CsKPdBr4 (I-4m2) by AM05 => hole mass (harmonic mean over directions) 3.430 m_e, shear modulus (Hill average) 4.20 GPa, Young's modulus (Hill average) 10.70 GPa, highest zone-centre vibration of the computed cell 251.4 cm⁻¹, Poisson's ratio (Hill average) 0.273, longitudinal speed of sound in a polycrystal 1.959 km/s
ordered Cd0.25Hg0.75Te (R3m), under 0.5 GPa pressure by Stillinger-Weber (force field) (remark: without LO-TO splitting) => top optical phonon 200 cm-1
NiAs-type BaO, -3% biaxial strain parallel to (11-20), zero out-of-plane strain by DFT-HSE06 => computed smallest direct gap 3.773 eV, energy relative to the unstrained cell 21.74 meV/atom, mean in-plane stress, positive in tension -6.039 GPa; vs expt.: unstrained BaO (NaCl type, Fm-3m): smallest direct gap = 3.98 eV (single crystal, 2 K, direct gap at X point)
CLa2RhZn (P4/mmm) by HSE12+SOC => volume 22.2 Å³/atom